One impact of a neutral 25 eV Ar atom on reconstructed variant of F-bearing amorphous SiO₂ (θ = 0°, impact point 0.1 Å from the uppermost Si atom, impact parameter 0.89 Å to an F at +0.8 Å and 0.10 Å to an Si at −0.4 Å relative to the top, T_s = 0 K, depth positive below the highest host atom, negative above) was studied in r²SCAN molecular dynamics (remark: one trajectory, not a mean; a learned potential made the glass), where its projectile nearest-neighbour distance after 1.2 fs equals 3.25 Å, its projectile nearest-neighbour distance after 7.1 fs equals 2.63 Å, its projectile nearest-neighbour distance after 13.1 fs equals 2.04 Å, its projectile nearest-neighbour distance after 19.5 fs equals 1.67 Å, its projectile nearest-neighbour distance after 21 fs equals 1.67 Å and its projectile nearest-neighbour distance after 28.3 fs equals 1.95 Å.